DFT results

Q: What does RPBE//r2SCAN+rVV10 give for the etch step (*O)2SiF2 + HCl(g) + H2O(g) → (*O)SiClF2 + *OH + H2O(g) (HCl breaking the Si-O back bond, with H2O as the proton's relay; once the site has reacted with 1 HF) on amorphous SiO2 with a surface OH concentration of 4.1 × 10¹⁴ cm⁻² (site with one Si atom initially bonded to two F (1.57, 1.58 Å) and two O (1.59, 1.61 Å), 1.45 nm² surface cell) (remark: not checked against measurements; one patch of a glass that a learned potential made; one site of one small amorphous model; the surface is metastable, as it has a lower form)?
A: The E_coads of both molecules before reaction (negative if bound) is -0.41 eV, the ΔE (separated reactants → separated products) is 0.07 eV, the E_rxn at the best site found, isolated reactants to isolated products is 0.01 eV, the energy of reaction from the isolated reactants to the adsorbed products, without desorption is 0.01 eV and the product desorption energy is 0.06 eV.

Q: What does ωB97M-V//r2SCAN+rVV10 give for the etch step (*Si)3SiH + HF(g) + H2O(g) → (*Si)3SiF + H2(g) + H2O(g) (HF replacing H, with H2O as the proton's relay) on (111) surface of silicon with one H atop every top-layer Si atom (surface unit cell of 1.15 nm²) (remark: not checked against measurements)?
A: The E_coads of both molecules before reaction (negative if bound) is -0.63 eV, the ΔE (separated reactants → separated products) is -0.94 eV, the energy of reaction from the isolated reactants to the adsorbed products, without desorption is -1.20 eV and the total desorption energy of both gaseous products is 0.27 eV.